Calculated properties

formula & system & method & remark & mean ICOHP per H–Si bond, added H with 1 Si neighbours [eV] & ICOBI bond index of the H–Si bonds, averaged over added H with Si coordination number 1 \\
\hline
pristine (2×2) adatom–rest-atom Si(111) slab after HF adsorption at 7.8 per nm² & 1.53 nm² cell & r2SCAN+rVV10 & a rebuilt layer, which a real surface needn't reach; from a provisional projection & -6.12 & 0.93 \\